Simulation summary

## low-density a-InGaZnO4 (ρ = 4.75 g/cm³), Ga atom (neighbours O at 1.79, 1.85 and 1.93 Å; nearest metal Zn at 2.92 Å; 1.85 Å from the defect) with the most spin in its sphere at an O vacancy (charge +1; the missing O was bonded to 1 In and 2 Ga; nearest metals Ga at 1.9 Å, In at 2.2 Å, Ga at 2.6 Å, Zn at 3.2 Å and Zn at 3.3 Å)
r2SCAN results
remark: a learned potential made the glass; this form is never the stable one in HSE06
s contribution to the local spin moment in the PAW sphere: 0.059 electrons
p-orbital spin population in the atom's PAW sphere: 0.072 electrons
d-orbital spin population in the atom's PAW sphere: 0.013 electrons

## gas-phase reaction P(vinyl)3 → P(vinyl)2 + vinyl
ωB97M-V//PBE0-D3(BJ) results
remark: not checked against measurements
reaction enthalpy for bond cleavage at 298 K: 310.5 kJ/mol
ΔG_rxn at 298 K and 1 bar: 257 kJ/mol
ΔG_rxn at 500 K and 1 bar: 220 kJ/mol
ΔG_rxn at 700 K and 1 bar: 183 kJ/mol

## NTi2 (P4_2/mnm)
r2SCAN results
average Bader atomic charge, Ti: 1.01 e
average Bader atomic charge, N: -2.02 e

## zinc-blende GaAs (F-43m), Ga on As's site, charge +1, spin 3/2, about Td symmetry, nucleus: Ga with 4 As at 2.45 to 2.47 Å, 6.21 Å from the atom with the most spin, mean of 12 alike
PBEsol on HSE06 geometries results
remark: the ground state is unsure; the isotropic part lacks core polarization
isotropic hf interaction constant a of ⁶⁹Ga: 11.2 MHz
⁶⁹Ga anisotropic hyperfine parameter b (A∥ = a + 2b): 2.01 MHz

## pristine Ru(0001), reaction [C3H7O]* + HfCl4 → Cl* + [C3H7O]HfCl3* at a full inhibitor layer of isopropanol (bound by iPrOH → C3H7O* + ½ H2; 3.8 per nm²), less one molecule per cell,, supercell area of 1.57 nm²
optB88-vdW//r²SCAN+rVV10 results
remark: not checked against measurements; the separated products may be too high
overall energy change of reaction from isolated reactants to isolated products: -0.36 eV

## silanol-terminated SiO2 (α-cristobalite, (101) face) with 4.9 single ≡Si–OH sites per nm², N atom (in C16H41HfN4; bonded to H, 2 C and Hf; donating an H bond to O) of reacted Hf(NEt2)4 (turned into C16H41HfN4 (with H from the slab, on O)), areal coverage of 0.61 per square nanometer
r²SCAN on r²SCAN+rVV10 geometries results
remark: other products may be lower
atoms-in-molecules (AIM) charge on N in the ground state: -1.19 e
Q_Bader of N (final state, incl. core-hole charge): -1.18 e
number of electrons gained by the adsorbate on core-hole formation from Bader analysis, which overestimates the charge transfer: 0.08

## the reaction SiH4* → SiH3* + H* on Ni/Si-terminated NiSi(111) precovered with 2.6 Si per nm², 1.16 nm² cell
optB88-vdW//rev-vdW-DF2 results
remark: the same calculation in rev-vdW-DF2 missed its lab check on clean surfaces' barriers; the clean surface's value is doubtful; it binds differently on the clean surface
transition-state destabilisation relative to the clean surface, both energies referenced to the gas (positive = less stable): 0.16 eV

## amorphous WO3 with 4.1 OH per nm² (a model of tungsten's native oxide), reaction O-H* + HfCp2Me2 → O-Hf(C5H5)Me2* + CpH (HfCp2Me2 = bis(cyclopentadienyl)dimethylhafnium), 1.46 nm² cell, gas at 10 Pa
transition-state theory on HSE06-D3(BJ)//r²SCAN+rVV10 results
remark: r2SCAN+rVV10 missed its lab check on sticking probabilities; a higher saddle may lie on the way; an unconfirmed saddle; one patch of a glass that a learned potential made; with estimated vibrations
log10 of the site-normalised net rate (s⁻¹) at 150 °C, parallel reactions not considered: -4.2
log10 of the site-normalised net rate (s⁻¹) at 250 °C, parallel reactions not considered: -3.8
log10 of the site-normalised net rate (s⁻¹) at 350 °C, parallel reactions not considered: -3.5
log10 of the site-normalised net rate (s⁻¹) at 450 °C, parallel reactions not considered: -3.3